Computed values

Mn2Co4SiB (space group P4/mmm) by DFT-r2SCAN → theoretical density 7.87 g/cc, E_compound − E_competing phases 194 meV per atom, E_coh per atom 4.72 eV atom⁻¹, density of states at the Fermi level 0.33 per eV per atom
KCo2S2 (space group #139) by DFT-r2SCAN → theoretical density 3.98 g/cc, E_compound − E_competing phases 17 meV per atom, E_coh per atom 3.98 eV atom⁻¹, density of states at the Fermi level 0.38 per eV per atom
Mn2CoAl (space group Fm-3m) by DFT-r2SCAN → theoretical density 6.28 g/cc, E_coh per atom 4.01 eV atom⁻¹, density of states at the Fermi level 0.36 per eV per atom
CoFeO3 (space group #161) by r2SCAN+U → theoretical density 5.78 g/cc, E_compound − E_competing phases 62 meV per atom
barium magnesium orthosilicate (BaMgSiO4) (space group #82) by DFT-r2SCAN → theoretical density 3.87 g/cc, E_compound − E_competing phases 90 meV per atom, E_coh per atom 5.92 eV atom⁻¹
Zn2NiCo2Se5 (space group #115) by DFT-r2SCAN → theoretical density 5.42 g/cc, E_compound − E_competing phases 50 meV per atom, E_coh per atom 3.45 eV atom⁻¹, density of states at the Fermi level 0.15 per eV per atom
tetragonal La2CoO4 (space group #139) by DFT-r2SCAN → theoretical density 7.00 g/cc, E_compound − E_competing phases 36 meV per atom, E_coh per atom 6.36 eV atom⁻¹
BaLaFe2O5 (space group #123) by DFT-r2SCAN → theoretical density 6.44 g/cc, E_compound − E_competing phases 19 meV per atom, E_coh per atom 5.82 eV atom⁻¹
YZnAsO (space group P63mc) by DFT-r2SCAN → theoretical density 5.75 g/cc, E_compound − E_competing phases 109 meV per atom, E_coh per atom 4.74 eV atom⁻¹
SrZn(CO3)2 (space group #122) by DFT-r2SCAN → theoretical density 3.35 g/cc, E_compound − E_competing phases 119 meV per atom, E_coh per atom 5.45 eV atom⁻¹
ZnTh(BO3)2 (space group #122) by DFT-r2SCAN → theoretical density 5.97 g/cc, E_compound − E_competing phases 66 meV per atom, E_coh per atom 6.53 eV atom⁻¹
Mg2NiCo2Se5 (space group #115) by DFT-r2SCAN → theoretical density 4.42 g/cc, E_coh per atom 3.70 eV atom⁻¹
Ba2MgO2Cl2 (space group #139) by DFT-r2SCAN → theoretical density 4.67 g/cc, E_compound − E_competing phases 52 meV per atom, E_coh per atom 4.90 eV atom⁻¹